Computed values

## aqueous oxidation of the Si-H bond of Si(SiH3)(NH2)(OH)-H (a cluster model of silicon with nitrogen) by peracetic acid, extra explicit H2O: 3, etchant: 1 mol/L, reaction type: multistep oxidation
ωB97M-V/SMD//B3LYP-D4 results
remark: this method missed its lab check
Gibbs free energy of the reactant complex relative to the separated reactants at 25 °C: 28.4 kJ mol⁻¹
ΔG‡(TS1) vs. separated reactants (Si–O formation, 25 °C): 35.1 kJ mol⁻¹
relative Gibbs energy of the intermediate adduct (25 °C, separated reactants taken as zero): -9.6 kJ mol⁻¹
Gibbs energy at 25 °C of the 2nd TS (forming bond H–O, breaking bonds Si–H and O–O) minus that of the separated reactants: 46.7 kJ mol⁻¹
relative Gibbs energy of the post-reaction complex (25 °C, separated reactants as zero): -457.9 kJ mol⁻¹

## wet-etch step in which aqueous OH⁻ breaks the Si-N bond of the SiCN cluster model Si(CH3)(NH2)2-NHSiH3, microsolvated by 3 extra waters, 1 mol/L etchant, associative route
ωB97M-V/SMD//B3LYP-D4 results
remark: this method missed its lab check
Gibbs free energy of the reactant complex relative to the separated reactants at 25 °C: 28.8 kJ mol⁻¹
ΔG‡(TS1) vs. separated reactants (Si–O formation, 25 °C): 63.9 kJ mol⁻¹
relative Gibbs energy of the intermediate adduct (25 °C, separated reactants taken as zero): 54.3 kJ mol⁻¹
Gibbs free energy of TS2 (Si–N bond cleavage with H transfer) relative to the separated reactants at 25 °C: 73.7 kJ mol⁻¹
relative Gibbs energy of the post-reaction complex (25 °C, separated reactants as zero): -20.8 kJ mol⁻¹